DFT results

When a pair made of yttrium on the hafnium site and the oxygen vacancy in polar orthorhombic hafnium oxide (space group Pca21) (in its lowest form at each charge) is calculated with r2SCAN meta-GGA (remark: not checked against measurements), the relaxation volume ΔV_rel of the +1 charge state, Fermi energy at the valence band edge is 5.3 Å³, the trace of the relaxation volume tensor for q = +1, EF at the CBM is 7.1 Å³, the linear strain dependence of the formation energy under in-plane biaxial tension on (001), defect charge +1, Fermi level pinned at the valence band edge is -57 meV/% and the first derivative of the defect formation energy with respect to tensile strain, [100] uniaxial stress, q = +1, Fermi level pinned at the top of the valence band is -37 meV/%.
When a pair made of magnesium on the aluminum site and yttrium on the aluminum site in alpha-alumina (in its lowest form at each charge) is calculated with HSEsol (remark: not checked against measurements), the relaxation volume ΔV_rel of the +1 charge state, Fermi energy at the valence band edge is 18.2 Å³ and the trace of the relaxation volume tensor for q = +1, EF at the CBM is 26.2 Å³.